DD-r2SCAN predicts that a vacancy–indium defect pair (V_O–In_Hf) in monoclinic HfO2 (oxygen site having 3 hafnium neighbours, mean distance 2.08 Å, excess of spin-up over spin-down worth 0 μB at charge -1 and 1 μB at charge -2) has a double acceptor level (-/2-) above Ev of 5.98 eV and a double acceptor level (-/2-) below Ec of 0.60 eV. r2SCAN+rVV10+SOC gives isolated S adatom on an unsupported hBN monolayer (remark: such values missed their lab check) an acceptor ionization energy (0/-) of 3.06 eV and a Fermi-level position of the 0/-1 charge-state transition, with the vacuum level as zero of -2.98 eV. r2SCAN+rVV10 predicts that Re on Mo's site beside O on S's site in free-standing monolayer 2H-MoS2 (remark: such values missed their lab check) has a donor level (+/0) above Ev of 1.20 eV, a donor ionization energy (+/0) of 0.57 eV and a Fermi-level position of the +1/0 charge-state transition, with the vacuum level as zero of -4.96 eV. r2SCAN+rVV10+SOC predicts that Sn vacancy in freestanding monolayer 1T-SnS2 (remark: the same atoms are lower as another defect; one charge is never the lowest in HSE06 (negative U); such values missed their lab check) has a double donor level (2+/+) above Ev of 0.15 eV, a double donor level (2+/+) below Ec of 1.81 eV, a Fermi-level position of the +2/+1 charge-state transition, with the vacuum level as zero of -6.96 eV, a donor level (+/0) above Ev of 0.35 eV, a donor ionization energy (+/0) of 1.60 eV and a Fermi-level position of the +1/0 charge-state transition, with the vacuum level as zero of -6.76 eV.